Simulation summary

Ca3AlSb3 (calcium aluminum antimonide) (Pnma) / a photodiode's simulation (drift-diffusion, with HSE06's gap and AMSET on r2SCAN's bands) / photodiode cut-off frequency 3.03 GHz / efficiency-bandwidth product 3.03 GHz / saturation photocurrent per unit area 167.3 A/cm² / quantum efficiency under 193 nm illumination 100 %